rhombohedral PbSnSSe (R3m, rhombohedral) was studied in PBEsol (remark: without LO-TO splitting), where its top zone-centre optical mode equals 185 cm⁻¹.
monoclinic ZrCl<sub>4</sub> (P2/c, monoclinic) (at 6 GPa) was studied in r²SCAN+D3(BJ), where its theoretical min. direct gap equals 3.465 eV.
trigonal AlY<sub>2</sub>N<sub>3</sub> (P-3m1, trigonal) (at 8 GPa) was studied in WC (remark: doubtful: the gap is so narrow that the bands may be inverted), where its reciprocal of the direction-averaged inverse hole effective mass equals 0.417 mₑ.
MgCdZn4O6 (Cm) (-1.6% uniaxial strain along [010]) was studied in PBE, where its longest Mg–X distance (X = first-shell neighbor) equals 2.009 Å and its mean ε<sub>trans</sub> equals 0.544 %.